Compound & Space group & Case & Functional & Remark & Result \\
\hline
amorphous GaZnO_x (Ga/Zn = 1/5) & - & Zn atom (bonded to 4 O; 3.30 Å from the defect) at an O vacancy with one H 2.6 Å away (charge -1; as H on metal; the missing O was bonded to 1 Ga and 2 Zn; the metals nearest to the vacant site are Zn at 1.4 Å, Zn at 1.5 Å, Zn at 1.8 Å, Ga at 2.5 Å and Zn at 2.9 Å) & r2SCAN & such values missed their lab check; a learned potential made the glass; it may ionize in a larger cell; metals trap two of the electrons, and in HSE06 such forms are almost never as stable as charge +1 & C_Q (e²qQ/h) of ⁶⁷Zn -24.1 MHz; quadrupolar asymmetry parameter η$_{Q}$ 0.56 \\
silicon diffusion along the CSL heterointerface of Rh(111) and Al-terminated α-phase Al$_{2}$O$_{3}$(0001) & - & matched at 3:1 surface cells, rotated by 30°, Al2O3 strained by -2.2% and -2.2% & PBEsol & the same calculation in r2SCAN missed its lab check; an idealized interface; the cell's two interfaces act on each other across the thin layer & E$_{m}$(Si_Rh–V_Rh) along [$\bar{1}$01] 1.25 eV; E$_{m}$(Si_Rh–V_Rh) along [1$\bar{2}$1] 1.25 eV; diffusion barrier of the Si interstitial or interstitialcy along [$\bar{1}$01] 2.43 eV; diffusion barrier of the Si interstitial or interstitialcy along [1$\bar{2}$1] 2.43 eV \\
In-Ga-Zn oxide (amorphous, 1:3:6 metal atomic ratio) & - & Zn atom (bonded to 3 O; to 4 O without the defect; 1.70 Å from the defect) at an O vacancy with one H 2.3 Å away (charge -1; as H on metal; the missing O was bonded to 1 Ga and 3 Zn; the metals nearest to the vacant site are Ga at 1.5 Å, Zn at 1.7 Å, Zn at 1.7 Å, Zn at 2.6 Å and In at 3.4 Å) & r2SCAN & not checked against measurements; a learned potential made the glass; metals trap two of the electrons, and in HSE06 such forms are almost never as stable as charge +1; without the cell's charged background, about 0.2 eV higher per unit of positive charge; with the core hole its sign may differ & initial-state zinc 1s core-electron binding energy minus its mean value in the film without defects 0.89 eV; Zn 1s BE shift (initial state only, same atom, defective minus pristine) 0.66 eV \\
fluorinated monoclinic HfO$_{2}$($\bar{1}$11) surface at a F coverage of 18.3 nm⁻² & - & reaction Hf(CF3COO)3* + F* + CF3COOH(g) → Hf(CF3COO)4* + HF(g) at a top Hf atom (originally bonded to 6 F; already out on the surface, 6.3 Å from its lattice site), in a rebuilt form of the surface, 1.31 nm² cell & r2SCAN+rVV10 & not checked against measurements; crowded by its periodic images; includes a rearrangement of the surface; the surface has many rebuilt forms, and lower ones may exist; the surface is metastable, as it has a lower form & reaction energy ΔE for taking up the ligand -0.56 eV \\
Si–N bond-breaking reaction of Si(NH$_{2}$)$_{2}$(OH)-NHSiH$_{3}$ (a cluster representing silicon nitride) with HF and acetic acid in water & - & 3 further explicit waters, etchant at 1 mol/L, its parts already together, associative path & ωB97M-V/SMD//B3LYP-D4 & this method missed its lab check; the change with temperature is unreliable; probably overstates the barrier, as another protonated group would leave first; ωB97M-V's Si-N barriers are far below those from measured etch rates & Gibbs energy of activation at 80 °C taken as the largest increase from the reactants or any preceding minimum 27.5 kJ/mol; log10 of the Eyring rate constant per bond (s⁻¹) at 80 °C and 1 M preassociated etchant 8.8 \\
zinc-blende boron phosphide & - & $\mathrm{Bi_{B}}$, with the pure elements as reservoirs & rev-vdW-DF2 with HSE06 band edges & not converged with the cell's size; not checked against measurements & defect formation energy at mid-gap 7.58 eV; energetically most favorable charge state, Fermi level halfway between VBM and CBM 1 e \\
NbN & Fm-3m & in shear on (110) along [001], other stresses relaxed & r2SCAN & this method missed its lab check; in r2SCAN the structure is unstable, or nearly so, even before it's strained; another distortion may set in much earlier; earlier instabilities weren't tested & ratio of ideal shear strength to shear modulus 0.937 \\
amorphous GaZnO_x (Ga/Zn = 1/1) & - & O atom (bonded to 2 Ga and 1 Zn at 1.83 to 1.93 Å), defect-free, quenched sample 3 & r2SCAN with semicore states & such values missed their lab check; a learned potential made the glass & oxygen-17 quadrupolar coupling C_Q 6.15 MHz \\
Si(100)-(2×1):F with one F on each dimer atom & - & etch step (*Si)2(*SiF)SiF + Cl(g) → (*Si)2SiClF + *SiF• (Cl• breaking the Si-Si dimer bond), 1.18 nm² cell & HSE06-D3(BJ)//r2SCAN+rVV10 with a ωB97M-V cluster correction & not checked against measurements; without the halogen atom's spin-orbit coupling & reaction energy with the separated reactants as the zero of energy -2.21 eV \\
TiH$_{2}$Cl$_{2}$···AlH$_{2}$Cl product complex formed by gas-phase ligand exchange between TiHCl$_{3}$ and AlH$_{3}$ & - & singlet & PW6B95-D3(BJ)//ωB97X-D3(BJ) & not checked against measurements & enthalpy at 298 K with respect to the infinitely separated reactants -115.6 kJ/mol \\
Hf at the Σ3 (111)[1$\bar{1}$0] symmetric tilt grain boundary of bcc Mo & - & one solute atom per 0.69 nm² & r2SCAN & this method missed its lab check & min E$_{seg}$ vs. substitutional solute in bulk Mo (E$_{seg}$ < 0: segregation favored) -0.39 eV \\
initially bare (100) surface of MgO after O→S exchange of 8.5 per nm² & - & 1.41 nm² cell & r2SCAN+rVV10 & a rebuilt layer, which a real surface needn't reach & HOMO level of the slab's upper half relative to vacuum -6.31 eV; E$_{CBM}$ − E$_{vac}$ for the slab's top half -2.92 eV \\
amorphous In-Zn oxide (In:Zn = 1:1) & - & O atom (of a hydroxyl; neighbours Zn at 2.04 Å (which has 4 O), Zn at 2.11 Å (5 O), Zn at 2.14 Å (4 O); H at 0.974 Å; 0.97 Å from the defect) at interstitial H (charge -1; as a hydroxyl; nearest metals Zn at 2.4 Å, Zn at 2.5 Å, Zn at 2.6 Å, Zn at 2.8 Å and In at 3.3 Å) & r2SCAN & such values missed their lab check; a learned potential made the glass; it may ionize in a larger cell; metals trap two of the electrons, and in HSE06 such forms are almost never as stable as charge +1 & oxygen-17 quadrupolar coupling C_Q -5.94 MHz; quadrupolar asymmetry parameter η$_{Q}$ 0.38 \\
alpha-quartz GeO2 & P3121 & Al on Ge's site next to N on O's site, charge +1, spin 1/2, about C1 symmetry, nucleus: O with 2 Ge at 1.72 to 1.75 Å, 3.0 Å from the atom with the most spin & HSE06 & - & ¹⁷O principal hyperfine coupling constant (smallest in magnitude) -1.29 MHz; oxygen-17 hyperfine interaction tensor eigenvalue with the middle absolute value -1.42 MHz; ¹⁷O HFC principal value A$_{ii}$ (greatest in magnitude) -8.83 MHz; A$_{iso}$^core(¹⁷O) 1.84 MHz \\
vitreous In$_{2}$O$_{3}$ & - & one He atom, at one cell's lowest site, centred 2.6 Å from the nearest atom of the undisturbed glass, closest contact He to O 2.62 Å & r2SCAN on r2SCAN+rVV10 geometries & not checked against measurements; a learned potential made the glass & incorporation energy relative to the isolated gas species (negative if bound) 0.13 eV \\
SiO2 on Si0.75Ge0.25(110) strained to Si & - & Si dangling bond (backed by three Si, a centre of the Pb family) near the interface, 0.7 Å into the Si0.75Ge0.25 from interface 2, total charge 0, reaction: Si-H + HF → Si-F + H2 & RPBE & one path at one site in one model; an end point may not be fully relaxed; the products have a lower arrangement; not checked against measurements & energy of the final state with respect to the neutral passivated site alone and a free HF molecule 1.13 eV \\